Task: estimate the DD-RSH-CAM result for the Li(Al) defect in B3 AlP (remark: a charge may not be stable).
Answer: emission width at 300 K (electron capture at charge -1) 0.35 eV

Q: What does r²SCAN give for an O atom (bonded to 3 In and 1 Ga; 3.09 Å from the defect) at interstitial H (charge +1; as a hydroxyl; nearest metals Ga at 2.4 Å, In at 2.6 Å, In at 2.7 Å, In at 2.9 Å and In at 3.1 Å) in amorphous indium-gallium oxide (3:1 In:Ga) (remark: such values missed their lab check; a learned potential made the glass)?
A: The quadrupole coupling C_Q of ¹⁷O is 1.44 MHz and the field-gradient asymmetry η is 0.59.

Q: What does optB88-vdW on rev-vdW-DF2 geometries give for an ordered monolayer of the thiol C11H24OS (R-SH → RS* + ½ H2, R = 11-hydroxyundecyl) on pristine (110) face of RuAl (2-molecule cell, 5.32 molecules/nm²) (remark: not checked against measurements; r2SCAN+rVV10's magnetism here may be an artefact)?
A: The reaction energy per molecule (from the uncoated surface and the gas, negative if favourable) is -3.35 eV.

Q: What does harmonic transition-state theory on rev-vdW-DF2 give for the reaction Pt(CH3)2(CO)2* → Pt(CH3)2(CO)* + CO* on Si-terminated PtSi(011) (axes b < a < c) precovered with 3.8 CH3 per nm² (1.58 nm² cell) (remark: this method missed its lab check on clean surfaces' barriers; may be too fast, as any rise to the separated fragments isn't counted)?
A: The log10 of the forward rate constant in s⁻¹ (200 °C) is 11.2, the log10 of the forward rate constant in s⁻¹ (300 °C) is 11.7, the log10 of the forward rate constant in s⁻¹ (400 °C) is 11.9 and the log10 of the reaction probability per collision from the gas (300 °C, if the layer doesn't block it) is 0.0.

Q: What does GGA-PBEsol give for the band of the torsion of CH3 bonded to N (mixed with the skeletal bend at Hf bonded to three N and two O; 3 modes per cell) at the reacting site after the step O-H* + Hf(NMe2)4 → O-Hf(NMe2)3* + HNMe2 on (101̄0) face of AlN whose topmost Al atoms each carry one OH and whose topmost N atoms each carry one H (simulation cell of 0.9 nm²) (remark: the product may have lower forms; less sure, as it couples to atoms that were held)?
A: The harmonic wavenumber (intensity-weighted mean) is 305 cm-1.

Task: estimate the RPBE//rev-vdW-DF2 result for the reaction Zn(C₂H₅)₂* → Zn(C₂H₅)* + C₂H₅* on Mo(110) precovered with 2.3 acac per nm² (1.75 nm² cell, acac: acetylacetonate) (remark: the layer has a lower arrangement that the search missed; the clean surface's cell may differ in width).
Answer: energy of the transition state less that on the clean surface, both relative to the gas 1.37 eV

Task: estimate the DD-r2SCAN result for a Ga(Si)-Mnᵢ pair in Si (spin-polarized, total moment 5 μB at charge state +1 and 4 μB at charge state 0) (remark: from an extrapolated curve; such barriers missed their lab check, and real ones can be far lower).
Answer: classical capture barrier from the configuration-coordinate curves (electron capture at charge +1) 0.35 eV

Q: What does r2SCAN+rVV10 give for the etch step (*Ge)SiH(OH)2 + HF(g) → *GeH + SiHF(OH)2(g) (HF breaking the last Si-Ge back bond) on Ge(111), with one H on each top Ge atom (1.25 nm² cell)?
A: The zero-point correction to the activation barrier (from the adsorbed state) is -0.12 eV, the zero-point correction to the transition-state energy (relative to the separated reactants) is -0.02 eV, the zero-point correction to the adsorption energy before reaction is 0.1 eV and the zero-point correction to the reaction energy (from the separated reactants to the separated products) is 0.01 eV.

Q: What does r²SCAN give for the hcp Ru (112̄2)[11̄00] symmetrical tilt grain boundary containing S (substitutional at Ru site, 1.06 solute atoms/nm²)?
A: The shortest S-Ru distance is 2.33 Å, the Bader charge of the S solute is -0.57 e and the expansion normal to the boundary, relative to the clean one is -0.01 Å.

Task: estimate the HSE06 result for an As(N)-Mn(Ga) pair in GaN (charge 0, spin 2, about C3v symmetry, nucleus: N with 4 Ga at 1.99 to 2.01 Å, 2.54 Å from the atom with the most spin).
Answer: principal ¹⁴N hyperfine value (smallest in size) 1.43 MHz, principal ¹⁴N hyperfine value (middle in size) 1.43 MHz, principal ¹⁴N hyperfine value (largest in size) 2.05 MHz and core-polarization part of the isotropic ¹⁴N hyperfine coupling -0.15 MHz

Task: estimate the r²SCAN result for the bound N–vacancy pair, with the vacancy on the Pt site, in Al₂Pt [Fm3̄m, #225] (N coordinated by 4 Al) (remark: not checked against measurements; the lowest interstitial has a host atom off its site, which may take a high barrier to reach; in the undisturbed crystal it would dissolve less, bind to vacancies much more strongly and perhaps move faster).
Answer: binding energy of interstitial N to the vacancy (positive if they attract, without zero-point energy) 1.84 eV and binding energy of interstitial N to the vacancy (positive if they attract, with zero-point energy) 1.84 eV

Task: estimate the harmonic transition-state theory on r2SCAN+rVV10//rev-vdW-DF2 result for the reaction chd* → cyclo[CH2CHCHCHCHCH]* + H* on Ir(111) precovered with 1.9 (EtCp) per nm² (1.61 nm² cell, chd: 1,3-cyclohexadiene) (remark: the same calculation in rev-vdW-DF2 missed its lab check on clean surfaces' barriers; may be too fast, as any rise to the separated fragments isn't counted).
Answer: log10 of the forward rate constant in s⁻¹ (200 °C) 9.1, log10 of the forward rate constant in s⁻¹ (300 °C) 9.8 and log10 of the forward rate constant in s⁻¹ (400 °C) 10.3

Task: estimate the ωB97M(2) with measured sublimation enthalpies and rev-vdW-DF2's formation energy of the solid result for the reaction MoH2Cp2(g) + 2 SiH4(g) → MoSi2(s) + CpH(g) + 5/2 C2H2(g) + 9/2 H2(g) (remark: the same calculation in ωB97M-V missed its lab check).
Answer: reaction enthalpy at 298 K 3.16 eV

Task: estimate the ωB97M-V//ωB97X-D3(BJ) result for gaseous MoCp (name: (cyclopentadienyl)molybdenum).
Answer: adiabatic electron affinity 0.94 eV

Task: estimate the RPBE at r2SCAN's lattice result for a defect pair of a vanadium-for-Si substitution and an interstitial H atom in 4H-SiC (4H polytype, charge -1, nearly C3v symmetry, local vibrational mode: the highest of 3, mainly a stretch of V-H).
Answer: harmonic wavenumber 1725 cm-1

Task: estimate the r2SCAN+rVV10 result for Ti_2/β-Si₃N₄(101̄0) with surface NH₂ and NH densities of 4.5 and 4.5 nm⁻², respectively (most favorable stacked or standing-up configuration) (remark: may include a change of the surface itself).
Answer: shortest Ti-Ti distance within the cluster 2.57 Å, shortest distance to a surface N atom 2.24 Å, net Bader charge on the cluster 0.20 e, net Hirshfeld spin moment on the cluster 5.4 μB and adhesion energy against the free cluster frozen in this shape (positive if bound) 2.32 eV

Q: What does r²SCAN give for AlAs:Mg (F-43m, [Mg] = 1.4×10²¹ cm⁻³, 6.25% of the Al sublattice) (periodically doped with neutral impurities, r2SCAN cell parameters from before doping, excluding SOC) (remark: the same calculation in HSE06 missed its lab check)?
A: The calculated change in the band gap (undoped host with as many holes in jellium) is 0.049 eV, the optical effective mass (undoped host with as many holes in jellium) is 0.583 m_e and the unscreened plasma energy (undoped host with as many holes in jellium) is 1.80 eV.

Task: estimate the RPBE//rev-vdW-DF2 result for the reaction Ni(CH2CHCH2)(Cp)* → Ni(cyclo[CCHCHCHCH])(CH2CHCH2)* + H* on Ni/Si-terminated NiSi(111) precovered with 2.6 H per nm² (A = 1.16 nm²) (remark: the layer rearranges into a higher form than its reference, and a lower one may exist; the reactant is unbound in this method, so this means little).
Answer: activation barrier from the adsorbed reactant 0.84 eV

Q: What does r²SCAN give for a Ga atom (bonded to 4 O at 1.82 to 1.89 Å) (the higher in coupling of 2 such) in amorphous gallium-zinc oxide (1:5 Ga:Zn) (no defects, quench #5) (remark: such values missed their lab check; a learned potential made the glass)?
A: The quadrupole coupling C_Q of ⁷¹Ga is -13.2 MHz and the field-gradient asymmetry η is 0.67.

Task: estimate the r²SCAN result for an O vacancy near the interface of amorphous La2O3 on amorphous HfO2 (4.9 Å into the amorphous La2O3 from interface 1, at a site bonded to 4 La) (remark: one site in one model; the defect moves or rebonds away from this site; not converged with the cell's size; a lower structure may be missing; the same calculation in HSE06 missed its lab check).
Answer: transition level above valence band of amorphous La2O3 (+2/+1) 2.47 eV

Q: What does PBEsol on HSE06 geometries give for the Cᵢ defect in β-Ga₂O₃ [C2/m, #12] (charge +1, spin 1/2, about C1 symmetry, nucleus: Ga with 6 O at 1.92 to 2.07 Å, 2.68 Å from the atom with the most spin) (remark: this charge is never the stable one; the isotropic part lacks core polarization)?
A: The isotropic ⁶⁹Ga hyperfine coupling a is 208 MHz and the axial ⁶⁹Ga hyperfine coupling b (A∥ = a + 2b) is 6.11 MHz.

Task: estimate the HSE06 result for the Fe(Ge) defect in rutile GeO₂ [P4₂/mnm, #136] (charge -1, spin 5/2, about D2h symmetry).
Answer: net spin on all the Fe atoms 4.31 electrons, net spin on all the Ge atoms 0.03 electrons and net spin on all the O atoms 0.66 electrons

Task: estimate the HSE06 ΔSCF on r2SCAN+rVV10 geometries result for a surface O atom (bonded to 3 Hf, and to In of the adsorbate; 1.4 Å below the adsorbate-free surface's top heavy atom) beside intact adsorbed InCl3 on OH-terminated m-HfO₂(1̄11) (terminal OH: 2.3 nm⁻², bridging OH: 2.3 nm⁻²) (areal coverage of 0.76 per square nanometer) (remark: its lab check passed, but had no case like this).
Answer: core-level O 1s binding energy (from the vacuum level of the adsorbate-free surface, calibrated to one measured line) 535.08 eV and core-level O 1s binding-energy shift (relative to the substrate's own line) -0.12 eV

Task: estimate the HSE06 result for a Zn(Cu)-Hᵢ pair in Cu₂O [Pn3̄m, #224] (minimum-energy configuration at every charge state) (remark: not checked against measurements).
Answer: relaxation volume (charge +1, Fermi level at the valence band top) 5.2 Å³ and relaxation volume (charge +1, Fermi level at the conduction band bottom) 9.0 Å³